splitting of chemisorbed Si3H8 into adsorbed SiH3SiHSiH3 and a hydrogen adatom on Si-terminated NbSi2(10-12) was studied in harmonic transition-state theory on rev-vdW-DF2 (remark: this method missed its lab check on barriers; it probably has a faster way to split), where its log10 of the forward rate constant in s⁻¹ (200 °C) equals 11.2, its log10 of the forward rate constant in s⁻¹ (300 °C) equals 11.6, its log10 of the forward rate constant in s⁻¹ (400 °C) equals 11.8, its log10 of the backward rate constant in s⁻¹ (300 °C, per site at unit coverages) equals 4.4 and its log10 of the reaction probability per collision from the gas (300 °C) equals 0.0.
the reaction H2* + Cl* → HCl* + H* on Si-terminated tetragonal MoSi2(112) was studied in harmonic transition-state theory on r2SCAN+rVV10//rev-vdW-DF2 (remark: the same calculation in rev-vdW-DF2 missed its lab check on barriers), where its log10 of the forward rate constant in s⁻¹ (200 °C, per site at unit coverages) equals -2.3, its log10 of the forward rate constant in s⁻¹ (300 °C, per site at unit coverages) equals -0.3, its log10 of the forward rate constant in s⁻¹ (400 °C, per site at unit coverages) equals 1.1 and its log10 of the backward rate constant in s⁻¹ (300 °C, per site at unit coverages) equals 8.5.
Within harmonic transition-state theory on r2SCAN+rVV10//rev-vdW-DF2, the reaction NH* → H* + N* on Ir(111) precovered with 5.8 NH per nm² (1.03 nm² cell) (remark: the same calculation in rev-vdW-DF2 missed its lab check on clean surfaces' barriers; the layer rearranges into a higher form than its reference, and a lower one may exist) is found to have a log10 of the forward rate constant in s⁻¹ (200 °C) of 4.2, a log10 of the forward rate constant in s⁻¹ (300 °C) of 5.8, a log10 of the forward rate constant in s⁻¹ (400 °C) of 7.0 and a log10 of the backward rate constant in s⁻¹ (300 °C, per site at unit coverages) of 4.5.
Within harmonic transition-state theory on r2SCAN+rVV10//rev-vdW-DF2, TaI* + H* → Ta* + HI* on the aluminum-terminated (110) surface of Al3Ta (remark: the same calculation in rev-vdW-DF2 missed its lab check on barriers; a lower minimum lies just before the saddle) is found to have a log10 of the forward rate constant in s⁻¹ (200 °C, per site at unit coverages) of -10.5, a log10 of the forward rate constant in s⁻¹ (300 °C, per site at unit coverages) of -6.2 and a log10 of the forward rate constant in s⁻¹ (400 °C, per site at unit coverages) of -3.2.